Calculated properties

- HfAu2O5 (P1): r2SCAN formation energy -1.37 eV per atom